MACE-MPA-0 (machine-learned potential) gives Cr3TiSi4 (space group R3, rhombohedral) a polycrystalline shear modulus in the Voigt-Reuss-Hill approximation of 83.75 GPa, an isotropic Young's modulus in the Voigt–Reuss–Hill (VRH) scheme of 217.7 GPa, an elastic stiffness c11 of 281.9 GPa, an elastic stiffness c12 of 122.3 GPa, an elastic stiffness c13 of 126.0 GPa and an elastic stiffness c33 of 324.3 GPa.